First-principles data

formula; space group; system; theory; average Mössbauer isomer shift (IS) referenced to InSb [mm/s]
triclinic FrSb2S4; P-1; antimony-121 Mössbauer spectra; r2SCAN+rVV10; -4.70
tetragonal Ba2Cu4Sb3As; P-4m2; antimony-121 Mössbauer spectra; DFT (r2SCAN); 0.69
monoclinic Sb3O2S2; C2/m; antimony-121 Mössbauer spectra; r2SCAN+rVV10; -4.63
tetragonal BaCu2Sb2; P4/nmm; antimony-121 Mössbauer spectra; DFT (r2SCAN); 0.16